Calculated properties

amorphous 2:1:3 indium-gallium-zinc oxide, H atom (of a hydroxyl; nearest O at 1.004 and 1.56 Å; its O has Zn at 1.97 Å (which has 4 O), In at 2.14 Å (6 O)) at interstitial H (charge -1; as a hydroxyl; nearest metals Zn at 2.3 Å, In at 2.5 Å, Zn at 2.6 Å, In at 2.8 Å and In at 2.8 Å) by LAK on r2SCAN geometries (remark: such values missed their lab check, which had only other elements; a learned potential made the glass; it may ionize in a larger cell; metals trap two of the electrons, and in HSE06 such forms are almost never as stable as charge +1) => C_Q (e²qQ/h) of ²H 0.177 MHz, electric-field-gradient (EFG) asymmetry η 0.15
amorphous 10:1:1 indium-gallium-zinc oxide, H atom (neighbours In at 1.92 Å (which has 5 O), In at 2.12 Å (5 O); nearest O at 2.42 and 2.45 Å) at interstitial H (charge -1; as H on metal; nearest metals In at 1.9 Å, In at 2.1 Å, Ga at 2.3 Å, Ga at 2.6 Å and In at 2.8 Å) by HSE06 on r2SCAN geometries (remark: such values missed their lab check, which had only other elements; a learned potential made the glass; usually not the lowest form at this charge) => C_Q (e²qQ/h) of ²H 0.044 MHz, electric-field-gradient (EFG) asymmetry η 0.23
amorphous In-Ga-Zn oxide (In:Ga:Zn = 2:3:1), H atom (neighbours In at 1.86 Å (which has 4 O), In at 1.96 Å (5 O); nearest O at 2.39 and 2.57 Å) at interstitial H (charge -1; as H on metal; nearest metals In at 1.9 Å, In at 2.0 Å, Ga at 2.7 Å, In at 3.1 Å and Zn at 3.2 Å) by LAK on r2SCAN geometries (remark: such values missed their lab check, which had only other elements; a learned potential made the glass; usually not the lowest form at this charge; includes a lasting rearrangement of the glass) => C_Q (e²qQ/h) of ²H 0.067 MHz, electric-field-gradient (EFG) asymmetry η 0.05
amorphous 3:1:2 indium-gallium-zinc oxide, H atom (neighbours Ga at 1.73 Å (which has 4 O), In at 1.92 Å (4 O), In at 2.35 Å (6 O); nearest O at 2.28 and 2.37 Å) at interstitial H (charge -1; as H on metal; nearest metals Ga at 1.7 Å, In at 1.9 Å, In at 2.3 Å, Zn at 3.2 Å and Ga at 3.5 Å) by r2SCAN (remark: such values missed their lab check, which had only other elements; a learned potential made the glass; usually not the lowest form at this charge) => C_Q (e²qQ/h) of ²H -0.042 MHz, electric-field-gradient (EFG) asymmetry η 0.86
amorphous gallium-zinc oxide (5:1 Ga:Zn), H atom (neighbours Ga at 1.59 Å (which has 3 O), Ga at 1.74 Å (4 O); nearest O at 2.32 and 2.47 Å) at an O vacancy with two H 2.7 and 4.2 Å away (charge +2; as one H on metal and a hydroxyl; the missing O was bonded to 3 Ga; the metals nearest to the vacant site are Ga at 2.0 Å, Ga at 2.1 Å, Ga at 2.4 Å, Ga at 2.8 Å and Ga at 3.4 Å) by HSE06 on r2SCAN geometries (remark: such values missed their lab check, which had only other elements; a learned potential made the glass) => C_Q (e²qQ/h) of ²H 0.108 MHz, electric-field-gradient (EFG) asymmetry η 0.18
amorphous indium-zinc oxide (2:1 In:Zn), H atom (neighbours In at 1.75 Å (which has 4 O), In at 2.45 Å (5 O); nearest O at 2.69 and 2.72 Å) at an O vacancy holding two H (charge 0; as two H on metals; the missing O was bonded to 4 In; nearest metals In at 2.1 Å, In at 2.3 Å, In at 2.4 Å, In at 2.8 Å and Zn at 3.7 Å) by HSE06 on r2SCAN geometries (remark: such values missed their lab check, which had only other elements; a learned potential made the glass) => C_Q (e²qQ/h) of ²H 0.060 MHz, electric-field-gradient (EFG) asymmetry η 0.10
amorphous-phase InGaZnO₄, H atom (neighbours Zn at 1.69 Å (which has 4 O), In at 1.83 Å (5 O); nearest O at 2.58 and 2.60 Å) at an O vacancy holding one H (charge -1; as H on metal; the missing O was bonded to 3 In and 1 Zn; nearest metals In at 2.1 Å, In at 2.1 Å, In at 2.4 Å, Zn at 2.4 Å and Zn at 3.0 Å) by HSE06 on r2SCAN geometries (remark: such values missed their lab check, which had only other elements; a learned potential made the glass; it may ionize in a larger cell; metals trap two of the electrons, and in HSE06 such forms are almost never as stable as charge +1) => C_Q (e²qQ/h) of ²H 0.050 MHz, electric-field-gradient (EFG) asymmetry η 0.71
amorphous In-Ga-Zn oxide (In:Ga:Zn = 5:1:6), H atom (neighbours Zn at 1.68 Å (which has 3 O), Zn at 1.77 Å (4 O); nearest O at 2.55 and 2.73 Å; H at 1.73 Å) at two interstitial H from a split H2 (charge 0; as one H on metal and a hydroxyl; the metals nearest to either H are Zn at 1.7 Å, Zn at 1.8 Å, In at 2.7 Å, Zn at 2.7 Å and Zn at 2.7 Å) by LAK on r2SCAN geometries (remark: such values missed their lab check, which had only other elements; a learned potential made the glass) => C_Q (e²qQ/h) of ²H 0.045 MHz, electric-field-gradient (EFG) asymmetry η 0.81
amorphous In-Ga-Zn oxide (In:Ga:Zn = 5:1:3), H atom (neighbours Zn at 1.68 Å (which has 4 O), In at 1.89 Å (5 O); nearest O at 2.40 and 2.60 Å) at interstitial H (charge -1; as H on metal; nearest metals Zn at 1.7 Å, In at 1.9 Å, Zn at 2.6 Å, In at 3.2 Å and In at 3.3 Å) by HSE06 on r2SCAN geometries (remark: such values missed their lab check, which had only other elements; a learned potential made the glass; usually not the lowest form at this charge; includes a lasting rearrangement of the glass) => C_Q (e²qQ/h) of ²H 0.066 MHz, electric-field-gradient (EFG) asymmetry η 0.28
amorphous In-Ga-Zn oxide (In:Ga:Zn = 3:1:1), H atom (of a hydroxyl; nearest O at 0.968 and 2.17 Å; its O has Zn at 2.10 Å (which has 5 O), In at 2.21 Å (4 O), In at 2.30 Å (6 O)) at interstitial H (charge -1; as a hydroxyl; nearest metals Zn at 2.4 Å, Zn at 2.7 Å, In at 2.7 Å, In at 2.9 Å and In at 2.9 Å) by r2SCAN (remark: such values missed their lab check, which had only other elements; a learned potential made the glass; metals trap two of the electrons, and in HSE06 such forms are almost never as stable as charge +1; includes a lasting rearrangement of the glass) => C_Q (e²qQ/h) of ²H 0.291 MHz, electric-field-gradient (EFG) asymmetry η 0.01
amorphous Ga-Zn oxide (Ga:Zn = 2:1), H atom (neighbours Zn at 1.63 Å (which has 3 O), Ga at 1.76 Å (4 O); nearest O at 2.32 and 2.57 Å) at an O vacancy holding two H (charge +2; as one H on metal and a hydroxyl; the missing O was bonded to 2 Ga and 2 Zn; nearest metals Ga at 1.9 Å, Zn at 1.9 Å, Ga at 2.4 Å, Zn at 2.5 Å and Zn at 3.3 Å) by r2SCAN (remark: such values missed their lab check, which had only other elements; a learned potential made the glass) => C_Q (e²qQ/h) of ²H 0.076 MHz, electric-field-gradient (EFG) asymmetry η 0.24
amorphous In-Ga oxide (In:Ga = 2:1), H atom (of a hydroxyl; nearest O at 0.973 and 2.42 Å; its O has In at 2.21 Å (which has 6 O), In at 2.27 Å (5 O), In at 2.33 Å (5 O)) at interstitial H (charge -1; as a hydroxyl; nearest metals In at 2.6 Å, In at 2.6 Å, In at 2.8 Å, In at 2.9 Å and In at 3.3 Å) by r2SCAN (remark: such values missed their lab check, which had only other elements; a learned potential made the glass; metals trap two of the electrons, and in HSE06 such forms are almost never as stable as charge +1) => C_Q (e²qQ/h) of ²H 0.278 MHz, electric-field-gradient (EFG) asymmetry η 0.03